Computed values

Neutral antisite magnesium on the barium sublattice (13-fold site) in Ba₄MgIn (space group No. 123) (24-atom supercell) was studied in r2SCAN+SOC, where its density of electronic states g(E) within roughly 0.4 eV on either side of the Fermi level equals 0.967 states/eV per atom. Within DFT (LDA), a neutral Ba vacancy (8-fold site) in Ba2Ti2O5 (space group P4/mmm) (36-atom cell) is found to have a density of electronic states g(E) within roughly 0.4 eV on either side of the Fermi level of 0.395 states/eV per atom. Within DFT-PBEsol, iron-site palladium (15-fold site) in Fe₅Si₃ (space group No. 193) (1/20 substitution) is found to have a density of electronic states g(E) within roughly 0.4 eV on either side of the Fermi level of 0.847 states/eV per atom, a near-EF spin polarization of -36.44 %, a total magnetic moment per cell of 27.72 μB and a maximum local spin moment of 1.795 μB. Within optB88-vdW, Sc substituting for Ta in TaW2Mo (space group P4/mmm) (1 in 8) is found to have a density of electronic states g(E) within roughly 0.4 eV on either side of the Fermi level of 0.484 states/eV per atom. Within DFT-r2SCAN, a neutral vacancy on the germanium sublattice in Li₂CdGe (space group No. 225) (32-atom supercell) (remark: doubtful) is found to have a density of electronic states g(E) within roughly 0.4 eV on either side of the Fermi level of 0.276 states/eV per atom. Within rev-vdW-DF2, Hf5Al11 (space group P4mm) is found to have a density of electronic states g(E) within roughly 0.4 eV on either side of the Fermi level of 0.376 states/eV per atom. Fe substituting for V (site 4 of 4) in V15Ru (space group Pm-3m) (1 in 30) was studied in DFT-r2SCAN, where its density of electronic states g(E) within roughly 0.4 eV on either side of the Fermi level equals 1.308 states/eV per atom. Scandium-site titanium in ScIrGa₂ (space group No. 11) (1/8 substitution) was studied in DFT-HSE06, where its density of electronic states g(E) within roughly 0.4 eV on either side of the Fermi level equals 0.442 states/eV per atom. A neutral vacancy on the platinum sublattice (next to 4 Mo and 8 Pt) in MgMoPt₆ (space group No. 123) (32-atom supercell) was studied in DFT (LDA), where its density of electronic states g(E) within roughly 0.4 eV on either side of the Fermi level equals 0.643 states/eV per atom. Neutral antisite gallium on the nitrogen sublattice in Sc₄InGaN₂ (space group No. 187) (32-atom supercell) was studied in DFT-r2SCAN, where its density of electronic states g(E) within roughly 0.4 eV on either side of the Fermi level equals 0.510 states/eV per atom. Niobium-site tungsten in Heusler NbRu₂Al (1/8 substitution) was studied in DFT-PBEsol, where its density of electronic states g(E) within roughly 0.4 eV on either side of the Fermi level equals 0.218 states/eV per atom. Within BEEF-vdW, NbWV₂S₈ (space group No. 156) is found to have a density of electronic states g(E) within roughly 0.4 eV on either side of the Fermi level of 0.390 states/eV per atom, a near-EF spin polarization of -23.34 % and a maximum local spin moment of 0.889 μB. Within DFT-HSE06, palladium-site tin in Pd₂In₃ (space group No. 164) (Sn doping level: 8.33%) is found to have a density of electronic states g(E) within roughly 0.4 eV on either side of the Fermi level of 0.204 states/eV per atom. Within DFT-r2SCAN, a neutral Sb-on-In antisite in InAu2Sb (space group P-6m2) (32-atom cell) is found to have a density of electronic states g(E) within roughly 0.4 eV on either side of the Fermi level of 0.385 states/eV per atom. ZrRu₂Si₂ (space group No. 139) was studied in DFT-HSE06, where its density of electronic states g(E) within roughly 0.4 eV on either side of the Fermi level equals 0.287 states/eV per atom. Within DFT-r2SCAN, titanium-site nickel in B2 TiRu (space group No. 221) (1/16 substitution) is found to have a density of electronic states g(E) within roughly 0.4 eV on either side of the Fermi level of 0.356 states/eV per atom, a near-EF spin polarization of -20.73 %, a total magnetic moment per cell of 2.198 μB and a maximum local spin moment of 1.056 μB. Ca2PdIn (space group P4/mmm) was studied in vdW-DF-cx, where its density of electronic states g(E) within roughly 0.4 eV on either side of the Fermi level equals 0.537 states/eV per atom. Within r2SCAN+D3(BJ), a neutral vacancy on the aluminum sublattice (site 3 of 3) in MgLa₂Zn₃Al₄ (space group No. 115) (30-atom supercell) is found to have a density of electronic states g(E) within roughly 0.4 eV on either side of the Fermi level of 0.396 states/eV per atom. Within DFT-PBEsol, Zr substituting for Hf in Hf2Ti2Al3 (space group Cmmm) (1 in 8) is found to have a density of electronic states g(E) within roughly 0.4 eV on either side of the Fermi level of 0.614 states/eV per atom. Within v2-sregTM, gold-site titanium in A15 Ta₃Au (space group No. 223) (1/8 substitution) is found to have a density of electronic states g(E) within roughly 0.4 eV on either side of the Fermi level of 1.019 states/eV per atom. La₂Ag₃InAl₄ (space group No. 115) was studied in DFT-HSE06, where its density of electronic states g(E) within roughly 0.4 eV on either side of the Fermi level equals 0.370 states/eV per atom. Within MS-PBEl, Rh₄CuNiAl₆ (space group No. 12) (remark: doubtful: the cells may differ in a second way, such as a distortion that only some of them made, so their differences needn't come from the stated change) is found to have a density of electronic states g(E) within roughly 0.4 eV on either side of the Fermi level of 0.377 states/eV per atom. Within r2SCAN+rVV10, a neutral vacancy on the antimony sublattice in HfNi₆Sb (space group No. 123) (32-atom supercell) is found to have a density of electronic states g(E) within roughly 0.4 eV on either side of the Fermi level of 0.770 states/eV per atom. Within rev-vdW-DF2, a neutral vacancy on the gold sublattice (site 2 of 2) in Ba₆PtAu₂P (space group No. 146) (40-atom supercell) is found to have a density of electronic states g(E) within roughly 0.4 eV on either side of the Fermi level of 0.748 states/eV per atom. Indium-site zinc in Pd₇In (space group No. 225) (1/4 substitution) was studied in DFT-HSE06, where its density of electronic states g(E) within roughly 0.4 eV on either side of the Fermi level equals 0.924 states/eV per atom. Within r2SCAN+SOC, niobium-site tantalum in ZrNbRuC (space group No. 187) (1/8 substitution) is found to have a density of electronic states g(E) within roughly 0.4 eV on either side of the Fermi level of 0.593 states/eV per atom. Within TM, niobium-site zirconium in cubic BaNbO₃ (Zr doping level: 25%) is found to have a density of electronic states g(E) within roughly 0.4 eV on either side of the Fermi level of 0.256 states/eV per atom. Within DFT-HSE06, a neutral vacancy on the nickel sublattice in CaLaPt₂Ni₆B₂ (space group No. 191) (36-atom supercell) is found to have a density of electronic states g(E) within roughly 0.4 eV on either side of the Fermi level of 0.240 states/eV per atom. Within DFT-PBEsol, RbEuO₂ (space group No. 166) is found to have a density of electronic states g(E) within roughly 0.4 eV on either side of the Fermi level of 1.093 states/eV per atom, a near-EF spin polarization of 100 % and a maximum local spin moment of 6.084 μB. Within optB88-vdW, ZrSnS₂Se₂ (space group No. 12) is found to have a density of electronic states g(E) within roughly 0.4 eV on either side of the Fermi level of 0.280 states/eV per atom. Within DFT-HSE06, ZrIr₂Pd (space group No. 123) is found to have a density of electronic states g(E) within roughly 0.4 eV on either side of the Fermi level of 0.519 states/eV per atom. Within r2SCAN+rVV10, Ti2Nb6GaB7 (space group Cm) (far pair) is found to have a density of electronic states g(E) within roughly 0.4 eV on either side of the Fermi level of 0.286 states/eV per atom and a binding energy Eb of the defect pair (negative for attraction) of 0.028 eV.